## wurtzite gallium(III) nitride, complex of sulfur on the nitrogen site and a vacant gallium site, spin magnetic moments of 3 and 2 μB in charge states +1 and 0, respectively, metastable in charge state 0
DD-r2SCAN + one-dimensional multiphonon theory with HSE06 coupling results
remark: the spin is unsure; from an extrapolated curve; other routes probably dominate; such values missed their lab check badly, and real capture can be far faster
electron-capture cross section of the +1 charge state at room temperature, direct multiphonon process: 1.2e-24 cm²

## hexagonal lanthanum(III) oxide [P-3m1], silicon on the lanthanum site, spin magnetic moments of 1 and 0 μB in charge states 0 and -1, respectively, metastable in charge state 0
HSE06 + one-dimensional multiphonon theory results
remark: one charge is never the lowest (negative U); depends on where the coupling is taken; such values missed their lab check badly, and real capture can be far faster
electron-capture cross section of the 0 charge state at room temperature, direct multiphonon process: 4.5e-16 cm²
electron-capture cross section of the 0 charge state at 150 K, direct multiphonon process: 5.3e-16 cm²
electron-capture cross section of the 0 charge state at 450 K, direct multiphonon process: 4e-16 cm²
nonradiative electron capture coefficient at room temperature, direct multiphonon emission, for a center initially in charge state 0: 5.2e-09 cm³/s
thermal activation energy of σ_n near 300 K, electron capture at q = 0: -0.01 eV

## monoclinic InGaZnO4 (IGZO) [P2/m], complex of lithium on the zinc site and fluorine at an interstitial site, cation-ordered structure, total magnetic moment 3 μB for q = +1 and 2 μB for q = 0, metastable configuration at q = 0
HSE06 + one-dimensional multiphonon theory results
remark: the same atoms are lower as another defect; from an extrapolated curve; such values missed their lab check badly, and real capture can be far faster
direct multiphonon hole capture cross-section at room temperature, charge state 0: 4.4e-16 cm²
direct multiphonon hole capture cross-section at 150 K, charge state 0: 1.1e-16 cm²
direct multiphonon hole capture cross-section at 450 K, charge state 0: 8.6e-16 cm²
C_p (300 K, direct multiphonon capture, defect charge q = 0 before capture): 3.6e-09 cm³/s
apparent activation energy E_σ for hole capture at charge 0, from the cross-section near 300 K: 0.05 eV

## β-gallia, gold on the gallium site, Ga site with 6 O ligands, mean bond length 2.00 Å, net spin moment 1 μB when the charge is +1 and 0 μB when it is 0
DD-r2SCAN + one-dimensional multiphonon theory with HSE06 coupling results
remark: from an extrapolated curve; other routes probably dominate; depends on where the coupling is taken; such values missed their lab check badly, and real capture can be far faster
electron-capture cross section of the +1 charge state at room temperature, direct multiphonon process: 5.5e-20 cm²